Calculated properties

Calculations on an In atom (with a share of the trapped electrons; neighbours O at 2.10, 2.11, 2.12 and 2.51 Å; nearest metal Ga at 2.76 Å; 1.8 Å from the defect) at an O vacancy (charge 0; the missing O was bonded to 1 In, 1 Ga and 2 Zn; nearest metals Ga at 1.7 Å, In at 1.8 Å, Zn at 2.5 Å, Zn at 2.6 Å and Ga at 3.4 Å) in amorphous InGaZnO4 generated with a cooling rate of 270 K/ps with LAK ΔSCF on r2SCAN geometries (remark: not checked against measurements; a learned potential made the glass) yield an In 3d BE shift vs. mean In BE of the defect-free film of -0.39 eV.